| Crystal | System | Theory | Remark | Thermochemical threshold energy at 0 K [eV] |
|---|---|---|---|---|
| PCl₂(hmds) + e⁻ → PCl₂⁻ + hmds DEA channel in the gas phase | hmds: bis(trimethylsilyl)amido | r2SCAN-D4//ωB97X-D3(BJ) | not checked against measurements | 1.92 |
| ZrCl₃(hmds) + e⁻ → ZrCl₃⁻ + hmds DEA channel in the gas phase | hmds: bis(trimethylsilyl)amido | r2SCAN-D4//ωB97X-D3(BJ) | not checked against measurements; a ground state's spin is unsure | 3.15 |